Calculated properties

According to r2SCAN+rVV10, monolayer CuInP2Se6 in the CuInP2S6 structure (non-polar counterpart constrained to the polar unit cell, with +1% strain applied biaxially) (remark: not checked against measurements) has an energy relative to the polar form of 144.55 meV per 10-atom cell.